First-principles data

revPBE0 gives cesium lead bromide (CsPbBr3) (Cmcm) (-2% uniaxial strain along [100]) a calculated minimum direct band gap of 4.570 eV.
hybrid DFT (HSE06) predicts that SrO (P63/mmc) has a calculated minimum direct band gap of 3.998 eV, an arithmetic mean of the Voigt and Reuss shear moduli of 27.51 GPa, a VRH Young's modulus of 73.52 GPa, an E − E_rocksalt of 63.83 meV atom⁻¹, a speed of sound (shear waves, polycrystal) of 2.551 km s⁻¹ and a Debye temperature from elastic constants of 312.2 K. Experimentally, SrO (NaCl type, Fm-3m) has a smallest direct gap of 5.79 eV (single crystal, 2 K, direct gap at X point). Experimentally, SrO (cubic, Fm-3m) has a Young's modulus of 143 GPa (polycrystal, 293 K). Experimentally, SrO (phase not stated) has a transverse speed of sound of 3.548 km/s (160 K, Hill average of single-crystal elastic constants). Experimentally, SrO (rock salt, Fm-3m) has a shear modulus of 58.69 GPa (single crystal, 298 K, Hill average from single-crystal constants, ultrasonic pulse) and a Debye temperature of 446 K (calorimetric, from very high temperature heat capacity).
r²SCAN+rVV10 predicts that hafnium dichloride (HfCl2) (Fmm2) has a calculated minimum direct band gap of 1.838 eV.
DFT (r2SCAN) gives Pb2ZnF6 (I4/mmm) (on the lattice of Ba2ZnF6) a calculated minimum direct band gap of 4.412 eV.
DFT-PBEsol gives MgCdS2 (P4/mmm) (on the lattice of MgCdSe2) (remark: doubtful: the gap is so narrow that the bands may be crossed or inverted) a calculated minimum direct band gap of 0.916 eV.
hybrid DFT (HSE06) predicts that Cs2InCl5 (P4/mmm) (+1% uniaxial strain along [100], other dimensions held) has a calculated minimum direct band gap of 4.417 eV, a strain energy E_s of 0.199 meV atom⁻¹ and a uniaxial tensile stress (negative in compression) of 0.165 GPa.
HSE06+D3(BJ) gives HfTiZr2O8 (C2) a calculated minimum direct band gap of 4.780 eV.
DD-r²SCANH predicts that Zn2PN3 (Cmc2_1) has a calculated minimum direct band gap of 5.487 eV.